At the PBEsol level, TiNbO4 (I-4m2) (+4.5% uniaxial strain along [001], other dimensions held) shows a net magnetic moment μ of 0.11 Bohr magnetons per atom.
At the HSE06@PBE level, tetragonal GeSiO4 (I41md) (-1% [110] uniaxial strain) shows a theoretical minimum direct energy gap of 5.042 eV.
According to PBEsol, hexagonal KMgAs (P63mc) has a K0 of 25 GPa.
According to PET-OMAD-S (machine-learned potential), Sn2Si3C5 (R3m) (remark: without LO-TO splitting) has an ω_max(Γ) of 859 1/cm.